Calculated properties

Sr2PdCu in R3m
functional: PBEsol
ρ: 4.614 g/cm3
mean nearest-neighbour (NN) spacing: 2.830 Å
a: 4.340 Å
unit-cell parameter c: 22.85 Å
mean bond length between the Pd site and its 3 nearest neighbours: 2.506 Å

tetragonal SrMo2Si2C in #123
functional: HSE06
V/N: 16 A^3/atom

monoclinic Al2Si2O7 in #12
functional: AM05
hole eff. mass (directional harmonic avg.): 1.919 mₑ

monoclinic gallium vanadate in #12
functional: PBEsol
remark: without LO-TO splitting
highest-frequency Γ mode without LO–TO splitting: 942 cm⁻¹